{"formula": "otherwise H-passivated Si(110) surface", "case": "reaction GeH4(g) → GeH3* + H* (dissociative adsorption) at two top atoms that surface each other across a trough (bare Si and bare Si), slab model with a 1.25 nm² lateral cell", "xc": "r²SCAN+rVV10", "ZPE correction to the adsorption energy of the unreacted adsorbed state [eV]": 0.02, "ZPE(product) − ZPE(separated reactants) [eV]": 0.05}